Formula, Symmetry, Method, Remark, Result
rhombohedral Sr3InAlO6, "R-3c, rhombohedral", r2SCAN shifted to the HSE06 gap, -, RI at 589 nm (polarization ⊥ c) 1.88; n_c(589 nm) 1.95
monoclinic Ba3SrAg4, "Pm, monoclinic", DFT (r2SCAN), -, E_f -0.27 eV/atom
orthorhombic Rb2TeS2, "Cmc21, orthorhombic", r2SCAN+rVV10, -, E_f -0.99 eV/atom
triclinic KH2S4, "P1, triclinic", r2SCAN+rVV10, -, hole effective mass at 11° from [110] 1.2 m0; hole effective mass at 14° from [1−10] 4.9 m0; m_h* (⊥ ab plane) 22 m0
monoclinic Ce(SeO3)2, "P21/c, monoclinic", DFT (r2SCAN), -, K_0 44 GPa
rhombohedral CaCo6Ga12, "R-3m, rhombohedral", DFT (r2SCAN), -, largest sphere-integrated spin magnetisation 0.72 μB
rhombohedral V3Cr, "R-3m, rhombohedral", DFT (r2SCAN), -, average V Bader charge 0.19 e; average Cr Bader charge -0.58 e
orthorhombic Sc3BSe6, "Cmc21, orthorhombic", DFT (r2SCAN), -, ΔE_hull 122 meV per atom; energy of cohesion 4.75 eV/atom; density 4.75 g cm⁻³
monoclinic MnP3O9, "Cc, monoclinic", hybrid DFT (HSE06), -, largest unsigned sphere-projected magnetic moment among manganese sites 3.35 μB
tetragonal BaAg2Au2, "I4/mmm, tetragonal", DFT (r2SCAN), "metallic, and in good metals electrons carry most of the heat", Pugh's ratio B/G 4.33; longitudinal sound velocity 2.86 km/s; v_t 1.20 km/s; average speed of sound 1.36 km/s; Debye temperature θ_D 140 K; lower limit of lattice thermal conductivity 0.35 W m-1 K-1
tetragonal AgIn2GaSn, "P4/nmm, tetragonal", DFT (r2SCAN), -, reflectance at a wavelength of 450 nm 86 %; reflectance at a wavelength of 550 nm 84 %; reflectance at a wavelength of 633 nm 87 %; reflectance at a wavelength of 650 nm 87 %
LaNi2Si2, P4/nmm, DFT (r2SCAN), "metallic, and in good metals electrons carry most of the heat", Pugh's ratio B/G 2.03; longitudinal sound velocity 5.75 km/s; v_t 3.13 km/s; average speed of sound 3.49 km/s; Debye temperature θ_D 412 K; lower limit of lattice thermal conductivity 1.0 W m-1 K-1